As2TlO4F (C2/m); mTASK; average electron effective mass: 0.80 m_e
CsBaBr3 (Pnma); HISS; average electron effective mass: 0.36 m_e
Cd2HgZnS4 (Pmm2); DFT-r2SCAN; average electron effective mass: 0.13 m_e
MgCd2BeSSe3 (Pm); DFT-PBEsol; average electron effective mass: 0.14 m_e
BaPdH2 (R-3m); DFT-r2SCAN; average electron effective mass: 0.32 m_e
InSbO3 (R3m); vdW-DF-C09; average electron effective mass: 0.42 m_e
RbCdP (P63/mmc); DFT-PBEsol (remark: doubtful: the gap is so narrow that the bands may be inverted); average electron effective mass: 0.03 m_e
AuGaS2 (Cc); DFT-PBEsol; average electron effective mass: 0.25 m_e
Ba3Lu4O9 (R32); r²SCAN+D3(BJ); average electron effective mass: 0.59 m_e
Zn4S2SeTe (R3m); DFT-PBEsol (remark: doubtful: the gap is so narrow that the bands may be inverted); average electron effective mass: 0.11 m_e
LiTaOsPb (F-43m); mBEEF; average electron effective mass: 0.45 m_e
CdSnBr6 (R-3); DFT-HSE06; average electron effective mass: 0.38 m_e
Sc5InYN7 (R3m); DFT-HSE06; average electron effective mass: 0.37 m_e
Mg4N2BrI (R-3m); DFT (LDA); average electron effective mass: 0.16 m_e
CaMgTe2 (R-3m); GLLB-SC; average electron effective mass: 0.35 m_e
NaRhS2 (R-3m); DFT-r2SCAN; average electron effective mass: 0.31 m_e